First-principles data

HSE06 run on orthorhombic Ba2CeInS5 (#36) finished: computed bandgap energy = 2.3 eV
HSE06 run on orthorhombic CsScF4 (#63) finished: computed bandgap energy = 8.4 eV
HSE06 run on monoclinic Rb3MnSc2S6 (#12) finished: computed bandgap energy = 1.4 eV
HSE06 run on tetragonal K3Nb(O2)4 (#121) finished: computed bandgap energy = 4.6 eV
HSE06 run on orthorhombic Cu3GeS4 (#31) finished: computed bandgap energy = 0.0 eV
r2SCAN run on monoclinic V2Ni8Pt (#12) finished: computed bandgap energy = 0.0 eV
HSE06 run on Sr2BrCl3 (Amm2) finished: computed bandgap energy = 6.1 eV
HSE06 run on hexagonal CsGdTeS (#187) finished: computed bandgap energy = 1.9 eV